First-principles data

Crystal  Case  Method  Remark  ²⁵Mg isotropic hyperfine coupling constant [MHz]  Axial component b of the ²⁵Mg hyperfine tensor (A<sub>∥</sub> = A<sub>iso</sub> + 2b) [MHz]
MgO  F-on-O substitution adjacent to a F-on-O substitution, charge +1, spin 1/2, about D2h symmetry, nucleus: Mg with 5 O at 2.04 to 2.10 Å and 1 F at 2.19 Å, 3.09 Å from the atom with the most spin, mean of 4 alike  r²SCAN on HSE06 geometries  this charge is never the stable one; the isotropic part lacks core polarization  -9.45  -0.32